First-principles data

Nb3Sb4Te3 [Im-3m], (411) surface by r2SCAN => γ_surf 0.8 J/m^2
TiBrCl [P3̄m1, trigonal] by HSE06+D3 => highest magnetic moment on any atom 1.30 μ_B, magnetization 0.00 T